First-principles data

ωB97M-V//r²SCAN+rVV10 predicts that the reaction O-[C3H9Si]* + LaCp3 → O-La(C5H5)2* + [C3H9Si]C5H5 (LaCp3 = tris(cyclopentadienyl)lanthanum) at a full inhibitor layer of (dimethylamino)trimethylsilane (bound by SiMe3(NMe2) + H* → SiC3H9* + C2H7N; 2.8 per nm²) on amorphous SiO<sub>2</sub> surface with an OH density of 4.1 nm⁻² (1.45 nm² surface unit cell) (remark: not checked against measurements; a higher saddle may lie on the way; from a constrained structure, not a true saddle; one patch of a glass that a learned potential made; the slab has a lower form; the true top may be higher) has a transition-state energy (relative to the separated reactants) of 1.42 eV.
transition-state theory on HSE06-D3(BJ)//r²SCAN+rVV10 gives tetrakis(dimethylamido)hafnium adsorbed on a full inhibitor layer of (dimethylamino)trimethylsilane (bound by SiMe3(NMe2) + H* → SiC3H9* + C2H7N; 3.1 per nm²) on hydroxylated monoclinic HfO2(-111), with 2.3 terminal OH and 2.3 bridging OH per nm² (1.31 nm² cell, gas at 10 Pa) (remark: not checked against measurements; with estimated vibrations) a log10 of the equilibrium fractional coverage by the intact molecule, ignoring reactions (250 °C) of -8.9.